Ba₂O [Pa-3] was studied in r2SCAN, where its E_f equals -1.4 eV per atom.
Within PBEsol, MgZr₂Cu₂ [P4/mbm] is found to have a shear modulus of elasticity of 39 GPa and a Young's modulus E of 105 GPa.
Within r2SCAN, a (01-15)-oriented surface of TiGeF₆ [R3] is found to have an E_surf of 0.2 J/m2.
CuNbF₈ [P2₁/c] was studied in r2SCAN+rVV10, where its E_f equals -2.7 eV per atom.
Within r2SCAN+U, a (010)-oriented surface of CdNiSi₂O₆ [C2/c] (remark: may be polar) is found to have an E_surf of 2.3 J/m2.
CaIrSi [P2₁3] was studied in r2SCAN, where its net magnetization equals 0.0 μB per atom.
Within HSE06, PmCrO₃ [Pnma] (remark: 4f levels left out) is found to have a calculated electronic band gap of 4.4 eV.
Within r2SCAN+U, Li₁₀Co(AsO₄)₄ [Pm] is found to have an E_f of -2.0 eV per atom.
Within r2SCAN+D4, a (001)-oriented surface of LiTe [Pmmn] is found to have a work function φ of 5.8 eV.
Within r2SCAN+rVV10, Sc₂BiO [P4/nmm] is found to have an elongation of the equilibrium crystal habit of 1, a flatness of the minimum-surface-energy crystal shape of 1.34, a largest {hkl} Wulff area fraction of 32 %, an area-weighted mean surface energy from the Wulff construction of 0.95 J/m2, a 5 nm particle formation energy of -1.906 eV per atom and a sphericity of the Wulff shape of 0.91.
Mg₃Ni(O₂)₄ [R-3] (ion: O, by: vacancy, charge: -2, directions: 1) was studied in a learned potential (on structures that it relaxed and DFT didn't) (remark: here with no correction for the supercell's size), where its migration barrier for O²⁻ by vacancies along the easiest path, by a learned potential equals 1.88 eV.
Within r2SCAN, the (010) surface of Co2Rh [Cmcm] is found to have a work function φ of 4.8 eV.
Within r2SCAN+D4, Li₁₄Pt₅B₁₀C₁₀ [P3m1] is found to have an E_f of -0.5 eV per atom.
Within r2SCAN, 1:2 ordered perovskite Ba₃ZnTa₂O₉ is found to have an E_f of -3.1 eV per atom.
HgTiO₃ [R-3] was studied in r2SCAN+U+rVV10, where its density equals 8.03 g cm⁻³ and its formation energy with respect to competing phases equals 51 meV per atom.
Within r2SCAN, BaTa₂O₆ [Fm-3m] is found to have a density of 7.79 g cm⁻³ and an E_coh of 7.10 eV per atom. Measurements on BaTa2O6 (hexagonal, P6/mmm) find a density of 7.65 g/cm³ (experimental density).
Nb₂SiBAs₂ [P-4m2] was studied in r2SCAN, where its shear modulus of elasticity equals 122 GPa and its Young's modulus E equals 297 GPa.
Within r2SCAN, KBa₂Ta₂VO₉ [P-3m1] (remark: the magnetic order is undecided) is found to have a net magnetization of 0.0 μB per atom.
Pr₂SeS₂ [I-42d] was studied in r2SCAN+rVV10, where its bulk modulus equals 72 GPa.
Within r2SCAN+rVV10, a (100)-oriented surface of SnNb₇S₁₆ [Pmma] is found to have an E_surf of 0.2 J/m2.
Within HSE06, Zn₅Sb₄O₁₅ [P3c1] is found to have a calculated smallest direct gap of 2.12 eV and a bandgap calculated with spin–orbit coupling (SOC) of 2.12 eV.
The (11-2) surface of (N2O)(SO2F2)2 [P1] was studied in r2SCAN+rVV10, where its E_surf equals 0.1 J/m2.
Within r2SCAN, YCo₃B₂ [P6/mmm] is found to have a shear modulus of elasticity of 140 GPa and a Young's modulus E of 344 GPa.
Al₂SbTe [P-3m1] was studied in r2SCAN+rVV10, where its bulk modulus equals 32 GPa.
Within r2SCAN, interstitial C in TaPd12Tl3 [P4/mmm] is found to have a binding energy of a single interstitial C atom of -0.99 eV, a lattice volume expansion due to a single carbon interstitial of 7.5 Å³ and a change in total cell magnetisation on addition of one carbon atom of 0.00 μB.
Within r2SCAN+rVV10, BiCdSbO6 [P312] is found to have a shear modulus of elasticity of 48 GPa and a Young's modulus E of 128 GPa.
A (011)-oriented surface of Cu₂FeS₃ [Imm2] (slab: large) was studied in r2SCAN, where its DFT-r2SCAN COOH adsorption energy equals -0.94 eV, its DFT-r2SCAN HCOO adsorption energy equals -1.16 eV and its r2SCAN adsorption energy difference (COOH minus HCOO) equals 0.22 eV.
Within r2SCAN, ScZr₂N [Cmmm] is found to have a calculated electronic band gap of 0.0 eV.
Within DD-RSH-CAM with spin-orbit coupling, ScInAl₂O₆ [Pmc2₁] is found to have a calculated minimum direct energy gap less the fundamental gap with the dielectric-dependent range-separated hybrid DD-RSH-CAM of 0.00 eV.
Within r2SCAN+rVV10, HgScInSnS₆ [I4₁md] is found to have a net magnetization of 0.0 μB per atom.
Within r2SCAN, Pt₂Hf₇N₆ [P6₃/mmc] is found to have a volume of 14 Å^3/atom.
Within r2SCAN, Mg₁₄CdZnO₁₆ [P4/mmm] is found to have a bulk modulus of 166 GPa.